First-principles data

DFT (r2SCAN) predicts that CsIrSe2 (space group P-3m1) has a magnetic moment per atom of 0.0 Bohr magnetons per atom.

DFT (r2SCAN) predicts that CaCuSi (space group Imm2) has a volume of 18 A^3/atom.

DFT (r2SCAN) predicts that ZrZnAl2 (space group P42/mmc) has a volume of 17 A^3/atom.

DFT (r2SCAN) predicts that NpAs2 (space group P4/nmm) has a theoretical energy band gap of 0.0 eV.